Simulation summary

According to hybrid DFT (HSE06), NaAgGaAlO4 (Pc) has an atomic volume of 13.1 A^3/atom.
According to DFT (r2SCAN), hexagonal Cu₄LaBa(20-23) surface (P6/mmm, No. 191) has a work function of 2.78 eV.
At the r2SCAN+rVV10 level, CdO2 (Pnnm) shows a formation energy from the elements of -0.70 eV/atom.
At the DFT-PBEsol level, orthorhombic nickel monosilicide (Pnma, No. 62) shows an average energy of a set of vacancies of 1.50 eV.
At the DFT (r2SCAN) level, the (111) surface of Na3SnGe2P3 (Cm) (remark: may be polar) shows a surface energy γ of 0.59 J m-2.
According to DFT (r2SCAN), tetragonal AlPd₅Ni₄Ti₂ (P4/mmm, No. 123) has a shear modulus of elasticity of 89 GPa and a Young's modulus (Y) of 232 GPa.
As measured, In2Se3 (P63/mmc) has a density of 5.67 g/cm³. As measured, In2Se3 (phase not stated) has a cohesive energy of 3.05 eV per atom (heats of formation). At the r2SCAN+rVV10 level, orthorhombic indium(III) selenide (In₂Se₃) (Fddd, No. 70) shows a density ρ of 5.97 g/cc and a cohesive energy Ec of 3.32 eV/atom.
According to DFT (r2SCAN), orthorhombic barium platinate (BaPtO₃) (Pnma, No. 62) has a density ρ of 8.16 g/cc, an energy above the convex hull of competing phases of -74 meV/atom and a cohesive energy Ec of 4.99 eV/atom.
According to r2SCAN+rVV10, monoclinic GaBiF₈ (C2/m, No. 12) has a m*_DOS,e of 1.10 m_e, a density of states effective mass of holes mdh of 16.69 m_e, a smallest splitting between the lowest and next conduction bands near the conduction band minimum of 0.26 eV, an electron effective mass in the lightest direction of 1.08 m_e, a maximum directional electron effective mass of 1.23 m_e and an absolute CBM offset between spin channels of 0.00 eV.
According to DFT (r2SCAN), orthorhombic Al₂ZnSiN₄(110) surface (Pmn2₁, No. 31) has a surface energy γ of 2.10 J m-2.
According to RPBE, rhombohedral In₃ZnPd₃Rh(11-20) surface (R-3m, No. 166) has a hydrogen adsorption energy calculated with the RPBE functional of -0.18 eV.
At the DFT (r2SCAN) level, the (101) surface of InGaN2 (P-4m2) (remark: may be polar) shows a surface energy γ of 1.90 J m-2.
At the DFT (r2SCAN) level, trigonal Tl₂RbI₃ (P-3m1, No. 164) shows a compression modulus of 16 GPa.
According to hybrid DFT (HSE06), Sr3Ca4O5(O2)2 (I4/mmm) has a theoretical direct band gap of 4.47 eV and a bandgap calculated with spin–orbit coupling (SOC) of 4.44 eV.
At the DFT (r2SCAN) level, trigonal Au₂Ir₃Ta(0001) surface (P-3m1, No. 164) shows a surface energy γ of 0.89 J m-2.
At the DFT (r2SCAN) level, the (112) surface of Pb15NiS32 (I4) (no spin) shows a surface energy γ of 0.28 J m-2.